First-principles data

[r²SCAN] V2Ni3Be (P63/mmc): net magnetization = 0.65 Bohr magnetons per atom
[optB86b-vdW] cubic Br4In4Pd (#215): net magnetization = 0.00 Bohr magnetons per atom
[r²SCAN] 6H-Ba4O9Sb2: net magnetization = 0.00 Bohr magnetons per atom
[r²SCAN] monoclinic CrMnO6Sc2 (#14): net magnetization = 0.00 Bohr magnetons per atom
[r2SCAN+rVV10] rhombohedral BF2O3RbZn2 (#155): net magnetization = 0.00 Bohr magnetons per atom
[r²SCAN] monoclinic Cu2O5Se (#15): net magnetization = 0.00 Bohr magnetons per atom
[GGA-PBE] BaZnSbH (P3m1): net magnetization = 0.00 Bohr magnetons per atom
[r²SCAN] monoclinic GaMnN3Si (#9) (remark: the magnetic order is undecided): net magnetization = 0.00 Bohr magnetons per atom
[r²SCAN] cubic ArO4Si2 (#216): net magnetization = 0.00 Bohr magnetons per atom
[r2SCAN+rVV10] orthorhombic CdMn3S4 (#31) (remark: the magnetic order is undecided): net magnetization = 0.00 Bohr magnetons per atom
[r²SCAN] triclinic Cu3O4Ti (#2): net magnetization = 0.00 Bohr magnetons per atom
[r2SCAN+U] monoclinic CoF6FeMn (#8): net magnetization = 0.67 Bohr magnetons per atom
[r²SCAN] TiFe6Ga6 (C2/m): net magnetization = 1.02 Bohr magnetons per atom
[r2SCAN+U] monoclinic Cr2O6Sb (#12): net magnetization = 0.56 Bohr magnetons per atom
[GGA-PBE] trigonal Ge2La2MgPt (#156): net magnetization = 0.00 Bohr magnetons per atom
[GGA-PBE] cubic Ba2Pb (#225): net magnetization = 0.00 Bohr magnetons per atom